Calculated properties

We ran GGA-PBEsol on CdHgSSe (Cm, no. 8) and found that its energy of mixing from Hg2SSe and Cd2SSe in the R3m structure is 6.465 meV/atom.
When CdHg5S3Se3 (Cm) is calculated with r²SCAN, the energy of mixing from Hg2SSe and Cd2SSe in the R3m structure is 5.249 meV/atom.